With r²SCAN, we obtain for Mn$_{2}$Ir$_{2}$O$_{7}$ [Fd$\bar{3}$m] a total magnetic moment per atom of 0.5 μ_B/atom.
Calculations on TiOF (titanium(III) oxyfluoride) [R$\bar{3}$m] (+1% biaxial strain parallel to (0001)) with AM05 yield a total magnetic moment per atom of 0.3 μ_B/atom.
With GGA-PBEsol, we obtain for Fe$_{3}$Si (triiron silicide) [P6$_{3}$/mmc] a total magnetic moment per atom of 1.2 μ_B/atom. In the lab, Fe3Si (D0_3 (AlFe3 type), Fm-3m) shows a saturation moment per atom of 1.21 μB (6.5 K).
With GGA-PBEsol, we obtain for La$_{2}$FeAlO$_{6}$ [R$\bar{3}$] (uniaxial [0001] strain of -3%) a total magnetic moment per atom of 0.1 μ_B/atom.
Calculations on Co2SiWO7 [Cm] with GGA-PBE yield a total magnetic moment per atom of 0.5 μ_B/atom.
With r2SCAN+D3(BJ), we obtain for VOCl (vanadium(III) oxide chloride) [Pmmn] (+2.25% biaxial strain parallel to (001)) a total magnetic moment per atom of 0.7 μ_B/atom.
With LDA+U, we obtain for Bi$_{2}$RuFeO$_{6}$ [R3] a total magnetic moment per atom of 0.6 μ_B/atom.
With GGA-PBEsol, we obtain for a nanosheet of NiO (nickel monoxide) (lattice fixed to that of SnO) (remark: doubtful) a total magnetic moment per atom of 0.3 μ_B/atom.
Calculations on LiVNBr [P$\bar{6}$m2] with PBE+D3(BJ) yield a total magnetic moment per atom of 0.1 μ_B/atom.
Calculations on SrCaMn$_{2}$Bi$_{4}$ [P4mm] (+2.4% strain along the [100] axis, no transverse cell relaxation) with GGA-PBE (remark: not the ground state) yield a total magnetic moment per atom of 1.0 μ_B/atom.
With RPBE, we obtain for L21 NiCo$_{2}$Ge a total magnetic moment per atom of 0.7 μ_B/atom.
Calculations on a nanosheet of Ge$_{2}$MoCrTe$_{6}$ with r²SCAN yield a total magnetic moment per atom of 0.6 μ_B/atom.